We ran ωB97M-V/SMD//B3LYP-D4 on Si–Si bond cleavage by aqueous NH2O⁻ at the (100)-like SiH2-Si edge site of the H-terminated Si10 cage cluster (associative pathway, 3 additional explicit waters, etchant concentration 1 mol/L) (remark: this method missed its lab check; no saddle was found, so a constrained structure stands in for it) and found that its Eel(TS3, Si–O forming) − Eel(separated reactants) is -16.2 kJ/mol.

When the HCl-mediated splitting of the Ti–O bond in the TiF3-OSi(OH)3 cluster model of titanium silicate in aqueous media (reactants plus 3 explicit H2O, preformed etchant complex conc. 1 M, incoming group attaches to the metal first) is calculated with ωB97M-V/SMD//B3LYP-D4 (remark: this method missed its lab check; no saddle was found, so a constrained structure stands in for it; includes the metal's uptake of water; the metal may hold too few waters; forms with a further bridge, which can be much lower, were left out), the third-step (Ti–O bond scission) transition-state electronic energy relative to the reactants at infinite separation is -52.9 kJ/mol.